{"compound": "amorphous phase of In-Ga-Zn-O with 1:2:1 cation stoichiometry", "system": "12 non-hydroxyl O atoms (those within 4 Å of the defect) at interstitial H (charge +1; as a hydroxyl; nearest metals Zn at 2.2 Å, Zn at 2.6 Å, Ga at 2.7 Å, Ga at 2.8 Å and In at 2.9 Å)", "method": "r2SCAN", "remark": "not checked against measurements; a learned potential made the glass; without the cell's charged background, about 0.2 eV higher per unit of positive charge", "mean initial-state O 1s binding-energy shift (relative to the same atoms without the defect) [eV]": 0.09}
{"compound": "In-Ga-O in the amorphous phase (In:Ga at. ratio 1:5)", "system": "14 O atoms (those within 4 Å of the defect) at an O vacancy (charge +2; the missing O was bonded to 2 In and 2 Ga; nearest metals Ga at 1.7 Å, Ga at 2.2 Å, In at 2.5 Å, In at 2.9 Å and Ga at 3.1 Å)", "method": "r2SCAN", "remark": "not checked against measurements; a learned potential made the glass; includes a lasting rearrangement of the glass; without the cell's charged background, about 0.2 eV higher per unit of positive charge", "mean initial-state O 1s binding-energy shift (relative to the same atoms without the defect) [eV]": 0.13}
{"compound": "amorphous phase of In-Ga-Zn-O with 2:3:1 cation stoichiometry", "system": "12 O atoms (those within 4 Å of the defect) at an O vacancy (charge 0; the missing O was bonded to 2 In, 1 Ga and 1 Zn; nearest metals In at 1.9 Å, Ga at 2.2 Å, Zn at 2.4 Å, In at 2.8 Å and Ga at 3.5 Å)", "method": "r2SCAN", "remark": "not checked against measurements; a learned potential made the glass", "mean initial-state O 1s binding-energy shift (relative to the same atoms without the defect) [eV]": 0.16}
{"compound": "Ga-Zn-O in the amorphous phase (Ga:Zn at. ratio 2:1)", "system": "10 O atoms (those within 4 Å of the defect) at an O vacancy (charge 0; the missing O was bonded to 2 Ga and 1 Zn; nearest metals Ga at 1.5 Å, Ga at 1.6 Å, Zn at 1.6 Å, Zn at 3.7 Å and Ga at 3.8 Å)", "method": "r2SCAN", "remark": "not checked against measurements; a learned potential made the glass", "mean initial-state O 1s binding-energy shift (relative to the same atoms without the defect) [eV]": 0.02}
{"compound": "o-HfO2(100) on a-Al2O3", "system": "model's 2 O atoms bonded to two Al in the amorphous Al2O3 in a stack", "method": "PBEsol on HSE06 geometries", "remark": "atoms' shifts narrowly missed their lab check; one small model of the interface", "mean initial-state O 1s binding-energy shift (relative to the mean line inside the amorphous Al2O3) [eV]": -0.98, "lowest initial-state O 1s binding-energy shift (relative to the mean line inside the amorphous Al2O3) [eV]": -1.06, "highest initial-state O 1s binding-energy shift (relative to the mean line inside the amorphous Al2O3) [eV]": -0.90}
{"compound": "In-Ga-O in the amorphous phase (In:Ga at. ratio 3:1)", "system": "12 non-hydroxyl O atoms (those within 4 Å of the defect) at interstitial H (charge -1; as a hydroxyl; nearest metals In at 2.3 Å, In at 2.4 Å, In at 2.7 Å, In at 2.9 Å and In at 2.9 Å)", "method": "r2SCAN", "remark": "not checked against measurements; a learned potential made the glass; metals trap two of the electrons, and in HSE06 such forms are almost never as stable as charge +1; without the cell's charged background, about 0.2 eV higher per unit of positive charge", "mean initial-state O 1s binding-energy shift (relative to the same atoms without the defect) [eV]": -0.17}
{"compound": "amorphous In-Ga-Zn oxide (In:Ga:Zn = 1:3:6)", "system": "12 O atoms (those within 4 Å of the defect) at an O vacancy (charge 0; the missing O was bonded to 1 Ga and 3 Zn; nearest metals Zn at 1.7 Å, Zn at 1.7 Å, Zn at 1.9 Å, Ga at 2.1 Å and Ga at 3.3 Å)", "method": "r2SCAN", "remark": "not checked against measurements; a learned potential made the glass", "mean initial-state O 1s binding-energy shift (relative to the same atoms without the defect) [eV]": 0.04}
{"compound": "amorphous phase of In-Ga-Zn-O with 5:1:6 cation stoichiometry", "system": "11 O atoms (those within 4 Å of the defect) at an O vacancy (charge +2; the missing O was bonded to 1 In and 3 Zn; nearest metals Zn at 2.2 Å, In at 2.3 Å, Zn at 2.3 Å, Zn at 2.9 Å and Zn at 3.7 Å)", "method": "r2SCAN", "remark": "not checked against measurements; a learned potential made the glass; includes a lasting rearrangement of the glass; without the cell's charged background, about 0.2 eV higher per unit of positive charge", "mean initial-state O 1s binding-energy shift (relative to the same atoms without the defect) [eV]": 0.38}
{"compound": "amorphous In-Ga-Zn oxide (In:Ga:Zn = 3:1:1)", "system": "12 non-hydroxyl O atoms (those within 4 Å of the defect) at interstitial H (charge +1; as a hydroxyl; nearest metals In at 2.4 Å, Zn at 2.5 Å, Zn at 2.6 Å, In at 2.6 Å and In at 2.6 Å)", "method": "r2SCAN", "remark": "not checked against measurements; a learned potential made the glass; without the cell's charged background, about 0.2 eV higher per unit of positive charge", "mean initial-state O 1s binding-energy shift (relative to the same atoms without the defect) [eV]": 0.14}
{"compound": "low-density amorphous structure of InGaZnO4 at 5.53 grams per cubic centimetre", "system": "11 non-hydroxyl O atoms (those within 4 Å of the defect) at interstitial H (charge +1; as a hydroxyl; nearest metals In at 2.7 Å, In at 2.8 Å, In at 3.0 Å, Ga at 3.2 Å and Ga at 3.3 Å)", "method": "r2SCAN", "remark": "not checked against measurements; a learned potential made the glass; includes a lasting rearrangement of the glass; without the cell's charged background, about 0.2 eV higher per unit of positive charge", "mean initial-state O 1s binding-energy shift (relative to the same atoms without the defect) [eV]": 0.09}
{"compound": "In-Ga-O in the amorphous phase (In:Ga at. ratio 2:1)", "system": "12 O atoms (those within 4 Å of the defect) at an O vacancy (charge 0; the missing O was bonded to 3 In; nearest metals In at 1.6 Å, In at 1.9 Å, In at 2.3 Å, In at 3.3 Å and In at 3.5 Å)", "method": "r2SCAN", "remark": "not checked against measurements; a learned potential made the glass", "mean initial-state O 1s binding-energy shift (relative to the same atoms without the defect) [eV]": 0.03}
{"compound": "amorphous form of In2O3", "system": "11 O atoms (those within 4 Å of the defect) at an O vacancy (charge 0; the missing O was bonded to 4 In; nearest metals In at 1.8 Å, In at 1.9 Å, In at 2.2 Å, In at 2.9 Å and In at 3.5 Å)", "method": "r2SCAN", "remark": "not checked against measurements; a learned potential made the glass; it may ionize in a larger cell", "mean initial-state O 1s binding-energy shift (relative to the same atoms without the defect) [eV]": 0.06}
{"compound": "Ga-Zn-O in the amorphous phase (Ga:Zn at. ratio 5:1)", "system": "12 non-hydroxyl O atoms (those within 4 Å of the defect) at interstitial H (charge -1; as a hydroxyl; nearest metals Ga at 2.4 Å, Ga at 2.6 Å, Ga at 2.7 Å, Zn at 3.0 Å and Ga at 3.2 Å)", "method": "r2SCAN", "remark": "not checked against measurements; a learned potential made the glass; metals trap two of the electrons; without the cell's charged background, about 0.2 eV higher per unit of positive charge", "mean initial-state O 1s binding-energy shift (relative to the same atoms without the defect) [eV]": -0.13}